magnesium-doped GaSb (F-43m) with a dopant concentration of 2.7×10²⁰ atoms/cm³ (1.56% of the gallium replaced) (periodic doping, neutral charge state, lattice vectors held at pristine r2SCAN+rVV10 values, SOC off) was studied in r2SCAN (remark: the same calculation in HSE06 missed its lab check), where its rise of the absorption edge equals 0.306 eV, its optical effective mass of the holes equals 0.313 m_e and its unscreened plasma energy equals 1.10 eV.
Within r2SCAN on HSE06 geometries, F_{C}-C_{Si} in 4H-silicon carbide (4H polytype, charge 0, spin 1/2, on the hexagonal site of Si and the quasi-cubic site of C, about Cs symmetry, nucleus: C with 1 C at 1.57 Å and 3 Si at 1.91 to 2.00 Å, 1.57 Å from the atom with the most spin) is found to have a net spin on the atom (in its Voronoi cell) of -0.006 electrons.